First-principles data

Within PBEsol, the barium manganese tin oxide BaMn2SnO6 in P4/mmm is found to have a net magnetic moment μ of 0.60 μB/atom.
intermetallic Fe13Mn3 in P4/mmm was studied in AM05, where its net magnetic moment μ equals 1.86 μB/atom.
Within PBEsol, the lithium vanadium oxide LiV2O4 in Fd-3m (-1.5% uniaxial strain along [001]) is found to have a net magnetic moment μ of 0.36 μB/atom.
intermetallic MnZnPd2 in Pmmm (on the lattice of MnCoPd2) was studied in PBE, where its net magnetic moment μ equals 1.08 μB/atom.
hexagonal AgNiO2 in P6_3/mmc was studied in HSE03, where its net magnetic moment μ equals 0.25 μB/atom.
Within PBE, a sheet of VSeTe (+3% uniaxial strain along a shortest lattice vector, other dimensions held) is found to have a net magnetic moment μ of 0.33 μB/atom.
Zn2MnGe2 in Imm2 was studied in PBEsol, where its net magnetic moment μ equals 0.58 μB/atom.
the lanthanum vanadium oxide LaVO3 in Pm-3m was studied in PBEsol (remark: not the ground state; doubtful), where its net magnetic moment μ equals 0.12 μB/atom.
Sr2RuNbO6 in I4/m was studied in revPBE, where its net magnetic moment μ equals 0.10 μB/atom.
Within PBE, CoAgAl in P3m1 (+1.6% biaxial strain in the (0001) plane) is found to have a net magnetic moment μ of 0.34 μB/atom.
Cr4OTe3Cl4 in Pmm2 was studied in rev-vdW-DF2, where its net magnetic moment μ equals 1.06 μB/atom.
When Ni (Fm-3m) is measured, the saturation moment per atom is 0.6 μB (fcc). Within PW91, face-centered cubic Ni is found to have a net magnetic moment μ of 0.60 μB/atom.
Within PBE, intermetallic Co3Zn6Al4 in P6_3/mmc is found to have a net magnetic moment μ of 0.00 μB/atom.
Within r2SCAN, Mn3AlGe in Pm-3m (at 10 GPa) is found to have a net magnetic moment μ of 2.09 μB/atom.
intermetallic CoRhNiAl3 in P4mm (on the lattice of IrRhNiAl3) was studied in PBE, where its net magnetic moment μ equals 0.10 μB/atom.
Within PW91, the sodium iridium oxide Na4IrO4 in I4/m (-3.6% uniaxial strain along [110]) is found to have a net magnetic moment μ of 0.33 μB/atom.
Within PBE, the vanadium hafnium tantalum oxide VHf2TaO8 in P2/m is found to have a net magnetic moment μ of 0.16 μB/atom.
Mn2ZnS3 in C2/m (C2/m order) was studied in optB88-vdW (remark: not the ground state), where its net magnetic moment μ equals 1.47 μB/atom.
Within PBEsol, Gd2CuO4 in I4/mmm is found to have a net magnetic moment μ of 1.99 μB/atom.
Within r2SCAN, the iron chromium oxide FeCr2O5 in Amm2 is found to have a net magnetic moment μ of 0.62 μB/atom.
CrCdSTe in P3m1 was studied in PBE, where its net magnetic moment μ equals 0.86 μB/atom.
Experiment gives MnPtSn (C1b, F-43m) a saturation moment per atom of 1.17 μB. Within rev-vdW-DF2, intermetallic MnPtSn in P4_2/mmc is found to have a net magnetic moment μ of 1.40 μB/atom.
Within PW91, the barium copper sulfide Ba2CuS3 in P-6 is found to have a net magnetic moment μ of 0.15 μB/atom.
Within PBE, beta-Cu2P2O7 in C2/m is found to have a net magnetic moment μ of 0.00 μB/atom.
Na4NiTeO6 in P-1 was studied in PBE+U, where its net magnetic moment μ equals 0.17 μB/atom.
Within LDA, intermetallic TiNbCu3 in I4mm (+2.25% shear strain between [110] and [001]) is found to have a net magnetic moment μ of 0.00 μB/atom.
Within vdW-DF2, intermetallic CoCu3 in R-3m (-1.5% biaxial strain in the (11-20) plane) is found to have a net magnetic moment μ of 0.41 μB/atom.
the nickel bismuth platinum oxide Ni3Bi2PtO8 in P-1 was studied in r2SCAN, where its net magnetic moment μ equals 0.14 μB/atom.
CrPS4 in C2/m was studied in HSE06, where its net magnetic moment μ equals 0.50 μB/atom.
Within LDA, intermetallic Mn3Sn in P6_3/mmc is found to have a net magnetic moment μ of 1.22 μB/atom.
Within r2SCAN, the titanium vanadium oxide TiVO4 in P2_1/c (+0.5% biaxial strain in the (001) plane) is found to have a net magnetic moment μ of 0.17 μB/atom.
Within PBEsol, Mn3OF5 in P-1 (+1.5% biaxial strain in the (001) plane) (remark: not the ground state) is found to have a net magnetic moment μ of 1.56 μB/atom.